individual Rh adatom on top of the second pseudomorphic Rh layer on Cu(111) by r2SCAN+rVV10 (remark: the adatom is partly embedded, or the surface buckles under it; the slab's magnetism may be an artefact; the added element's arrangement is assumed) => nearest Rh neighbor distance at the minimum-energy binding site 2.52 angstrom, adsorption height at the most stable site, measured from the clean surface's topmost atom 1.64 angstrom, Bader partial charge at the energetically preferred site -0.03 e, absolute value of the Hirshfeld-projected spin moment on the adatom, most stable site 0.59 Bohr magnetons